Calculated properties

r2SCAN run on non-crystalline InGaZnO4, Ga atom (bonded to 4 O; 3.76 Å from the defect) at an O vacancy (charge 0; the missing O was bonded to 2 In and 1 Ga; nearest metals In at 1.9 Å, In at 1.9 Å, Ga at 3.0 Å, In at 3.1 Å and Ga at 3.5 Å) (remark: not checked against measurements; a learned potential made the glass; with the core hole its sign may differ) finished: Ga 1s BE shift (initial state only) vs. mean Ga BE of the defect-free film = 0.27 eV, initial-state Ga 1s core-level binding energy shift relative to the same atom in the defect-free structure = 0.23 eV
r2SCAN run on a-InGaO (In:Ga = 1:2), Ga atom (with a share of the trapped electrons; neighbours O at 1.87, 1.90 and 1.97 Å; nearest metal In at 2.75 Å; 1.62 Å from the defect) at an O vacancy (charge 0; the missing O was bonded to 2 In and 1 Ga; nearest metals Ga at 1.6 Å, In at 1.9 Å, In at 2.4 Å, Ga at 3.0 Å and Ga at 3.4 Å) (remark: not checked against measurements; a learned potential made the glass; with the core hole its sign may differ) finished: Ga 1s BE shift (initial state only) vs. mean Ga BE of the defect-free film = 0.20 eV, initial-state Ga 1s core-level binding energy shift relative to the same atom in the defect-free structure = 0.27 eV
r2SCAN run on a-InGaO (In:Ga = 1:1), Ga atom (bonded to 6 O; 3.29 Å from the defect) at an O vacancy holding one H (charge +1; as H on metal; the missing O was bonded to 1 In and 2 Ga; nearest metals Ga at 1.8 Å, In at 2.0 Å, Ga at 2.7 Å, Ga at 3.0 Å and In at 3.2 Å) (remark: not checked against measurements; a learned potential made the glass; without the cell's charged background, about 0.2 eV higher per unit of positive charge; with the core hole its sign may differ) finished: Ga 1s BE shift (initial state only) vs. mean Ga BE of the defect-free film = -0.10 eV, initial-state Ga 1s core-level binding energy shift relative to the same atom in the defect-free structure = -0.01 eV
r2SCAN run on a-InGaO (In:Ga = 1:5), Ga atom (bonded to 4 O; 3.39 Å from the defect) at interstitial H (charge -1; as H on metal; nearest metals Ga at 1.5 Å, Ga at 2.8 Å, Ga at 3.1 Å, Ga at 3.3 Å and In at 3.4 Å) (remark: not checked against measurements; a learned potential made the glass; usually not the lowest form at this charge; without the cell's charged background, about 0.2 eV higher per unit of positive charge; with the core hole its sign may differ) finished: Ga 1s BE shift (initial state only) vs. mean Ga BE of the defect-free film = 0.04 eV, initial-state Ga 1s core-level binding energy shift relative to the same atom in the defect-free structure = 0.03 eV
r2SCAN run on a-GaZnO (Ga:Zn = 2:1), Ga atom (neighbours O at 1.85, 1.93, 2.02 and 2.03 Å; H at 1.61 Å; nearest metal Ga at 2.72 Å; 1.61 Å from the defect) at an O vacancy holding one H (charge +1; as H on metal; the missing O was bonded to 3 Ga; nearest metals Ga at 1.9 Å, Ga at 2.4 Å, Ga at 2.6 Å, Ga at 3.0 Å and Zn at 3.3 Å) (remark: not checked against measurements; a learned potential made the glass; includes a lasting rearrangement of the glass; without the cell's charged background, about 0.2 eV higher per unit of positive charge; with the core hole its sign may differ) finished: Ga 1s BE shift (initial state only) vs. mean Ga BE of the defect-free film = -0.78 eV, initial-state Ga 1s core-level binding energy shift relative to the same atom in the defect-free structure = -0.35 eV
r2SCAN run on amorphous In-Ga-Zn oxide (In:Ga:Zn = 1:1:4), Ga atom (bonded to 4 O; 3.17 Å from the defect) at an O vacancy holding two H (charge +2; as one H on metal and a hydroxyl; the missing O was bonded to 2 Ga and 1 Zn; nearest metals Ga at 1.8 Å, Zn at 1.9 Å, Ga at 2.0 Å, Ga at 3.2 Å and Ga at 3.4 Å) (remark: not checked against measurements; a learned potential made the glass; without the cell's charged background, about 0.2 eV higher per unit of positive charge; with the core hole its sign may differ) finished: Ga 1s BE shift (initial state only) vs. mean Ga BE of the defect-free film = 0.12 eV, initial-state Ga 1s core-level binding energy shift relative to the same atom in the defect-free structure = 0.31 eV
r2SCAN run on amorphous InGaZnO_x (In/Ga/Zn molar ratio 1/3/2), Ga atom (bonded to 4 O; 3.60 Å from the defect) at an O vacancy holding two H (charge 0; as two H on metals; the missing O was bonded to 2 In and 1 Ga; nearest metals In at 1.8 Å, Ga at 1.8 Å, In at 2.3 Å, Ga at 3.1 Å and Ga at 3.2 Å) (remark: not checked against measurements; a learned potential made the glass; with the core hole its sign may differ) finished: Ga 1s BE shift (initial state only) vs. mean Ga BE of the defect-free film = 0.05 eV, initial-state Ga 1s core-level binding energy shift relative to the same atom in the defect-free structure = 0.13 eV
r2SCAN run on non-crystalline Ga2O3, Ga atom (with a share of the trapped electrons; neighbours O at 1.91, 1.95 and 2.01 Å; nearest metal Ga at 2.45 Å; 1.63 Å from the defect) at an O vacancy holding one H (charge -1; as H on metal; the missing O was bonded to 3 Ga; nearest metals Ga at 1.1 Å, Ga at 1.6 Å, Ga at 2.5 Å, Ga at 3.1 Å and Ga at 3.4 Å) (remark: not checked against measurements; a learned potential made the glass; metals trap two of the electrons, and in HSE06 such forms are almost never as stable as charge +1; without the cell's charged background, about 0.2 eV higher per unit of positive charge; with the core hole its sign may differ) finished: Ga 1s BE shift (initial state only) vs. mean Ga BE of the defect-free film = 0.36 eV, initial-state Ga 1s core-level binding energy shift relative to the same atom in the defect-free structure = -0.06 eV
r2SCAN run on amorphous In-Ga-Zn oxide (In:Ga:Zn = 4:1:1), Ga atom (bonded to 4 O; 3.10 Å from the defect) at interstitial H (charge +1; as a hydroxyl; nearest metals In at 2.5 Å, In at 2.6 Å, In at 2.8 Å, Ga at 3.1 Å and In at 3.1 Å) (remark: not checked against measurements; a learned potential made the glass; without the cell's charged background, about 0.2 eV higher per unit of positive charge; with the core hole its sign may differ) finished: Ga 1s BE shift (initial state only) vs. mean Ga BE of the defect-free film = -0.04 eV, initial-state Ga 1s core-level binding energy shift relative to the same atom in the defect-free structure = 0.08 eV
r2SCAN run on amorphous InGaZnO_x (In/Ga/Zn molar ratio 2/3/1), Ga atom (bonded to 5 O; to 4 O without the defect; 3.66 Å from the defect) at interstitial H (charge -1; as H on metal; nearest metals Ga at 1.6 Å, Zn at 1.7 Å, Ga at 2.5 Å, Ga at 3.0 Å and In at 3.0 Å) (remark: not checked against measurements; a learned potential made the glass; usually not the lowest form at this charge; includes a lasting rearrangement of the glass; without the cell's charged background, about 0.2 eV higher per unit of positive charge; with the core hole its sign may differ) finished: Ga 1s BE shift (initial state only) vs. mean Ga BE of the defect-free film = 0.27 eV, initial-state Ga 1s core-level binding energy shift relative to the same atom in the defect-free structure = 0.08 eV
r2SCAN run on amorphous InGaZnO_x (In/Ga/Zn molar ratio 2/2/1), Ga atom (bonded to 5 O; 2.67 Å from the defect) at interstitial H (charge -1; as a hydroxyl; nearest metals Ga at 2.7 Å, Zn at 2.7 Å, In at 2.9 Å, In at 2.9 Å and In at 3.1 Å) (remark: not checked against measurements; a learned potential made the glass; metals trap two of the electrons, and in HSE06 such forms are almost never as stable as charge +1; without the cell's charged background, about 0.2 eV higher per unit of positive charge; with the core hole its sign may differ) finished: Ga 1s BE shift (initial state only) vs. mean Ga BE of the defect-free film = 0.04 eV, initial-state Ga 1s core-level binding energy shift relative to the same atom in the defect-free structure = 0.05 eV
r2SCAN run on amorphous InGaZnO_x (In/Ga/Zn molar ratio 3/1/1), Ga atom (bonded to 4 O; to 5 O without the defect; 2.42 Å from the defect) at an O vacancy (charge 0; the missing O was bonded to 1 In and 2 Ga; nearest metals Ga at 1.6 Å, In at 1.7 Å, Ga at 2.4 Å, Zn at 2.6 Å and In at 3.4 Å) (remark: not checked against measurements; a learned potential made the glass; with the core hole its sign may differ) finished: Ga 1s BE shift (initial state only) vs. mean Ga BE of the defect-free film = -0.04 eV, initial-state Ga 1s core-level binding energy shift relative to the same atom in the defect-free structure = 0.15 eV
r2SCAN run on amorphous InGaZnO_x (In/Ga/Zn molar ratio 2/1/2), Ga atom (bonded to 5 O; 2.33 Å from the defect) at interstitial H (charge -1; as a hydroxyl; nearest metals Ga at 2.3 Å, In at 2.4 Å, In at 2.6 Å, Zn at 2.7 Å and In at 2.9 Å) (remark: not checked against measurements; a learned potential made the glass; metals trap two of the electrons, and in HSE06 such forms are almost never as stable as charge +1; without the cell's charged background, about 0.2 eV higher per unit of positive charge; with the core hole its sign may differ) finished: Ga 1s BE shift (initial state only) vs. mean Ga BE of the defect-free film = 0.10 eV, initial-state Ga 1s core-level binding energy shift relative to the same atom in the defect-free structure = 0.25 eV
r2SCAN run on a-InGaO (In:Ga = 3:1), Ga atom (bonded to 4 O; 3.91 Å from the defect) at interstitial H (charge -1; as H on metal; nearest metals In at 1.8 Å, In at 1.9 Å, Ga at 3.1 Å, In at 3.2 Å and In at 3.4 Å) (remark: not checked against measurements; a learned potential made the glass; usually not the lowest form at this charge; includes a lasting rearrangement of the glass; without the cell's charged background, about 0.2 eV higher per unit of positive charge; with the core hole its sign may differ) finished: Ga 1s BE shift (initial state only) vs. mean Ga BE of the defect-free film = -0.20 eV, initial-state Ga 1s core-level binding energy shift relative to the same atom in the defect-free structure = -0.25 eV
r2SCAN run on amorphous InGaZnO_x (In/Ga/Zn molar ratio 1/4/1), Ga atom (bonded to 5 O; 3.56 Å from the defect) at interstitial H (charge +1; as a hydroxyl; nearest metals Ga at 2.3 Å, Zn at 2.5 Å, Ga at 2.5 Å, Ga at 2.5 Å and Zn at 2.8 Å) (remark: not checked against measurements; a learned potential made the glass; without the cell's charged background, about 0.2 eV higher per unit of positive charge; with the core hole its sign may differ) finished: Ga 1s BE shift (initial state only) vs. mean Ga BE of the defect-free film = -0.16 eV, initial-state Ga 1s core-level binding energy shift relative to the same atom in the defect-free structure = -0.06 eV
r2SCAN run on amorphous InGaZnO_x (In/Ga/Zn molar ratio 2/1/1), Ga atom (with a share of the trapped electrons; neighbours O at 1.83, 1.87 and 1.89 Å; nearest metal In at 2.62 Å; 4.23 Å from the defect) at interstitial H (charge -1; as a hydroxyl; nearest metals In at 2.8 Å, In at 2.8 Å, In at 2.9 Å, In at 3.0 Å and In at 3.1 Å) (remark: not checked against measurements; a learned potential made the glass; it may ionize in a larger cell; metals trap two of the electrons, and in HSE06 such forms are almost never as stable as charge +1; includes a lasting rearrangement of the glass; without the cell's charged background, about 0.2 eV higher per unit of positive charge; with the core hole its sign may differ) finished: Ga 1s BE shift (initial state only) vs. mean Ga BE of the defect-free film = -0.17 eV, initial-state Ga 1s core-level binding energy shift relative to the same atom in the defect-free structure = 0.13 eV